Simulation summary

We ran WC on NbIr$_{2}$Al (P4/mmm) and found that its density of states within about 0.2 eV of the Fermi level is 0.461 states/eV per atom and its mean Fermi velocity is 6.679 10⁵ m/s.